According to r²SCAN, neutral As on the Al site (next to 4 As) in In3Al2P2As3 (space group Imm2, #44) (30-site supercell, all Δμ = 0 relative to the elemental phases) has a ΔEf of 2.61 eV.
At the HSE03 level, TiSn4S5Se5 (space group Cm) shows a calculated lowest direct band-gap energy E_dir of 1.079 eV and a direction-averaged hole mass mh (harmonic mean) of 0.470 m0.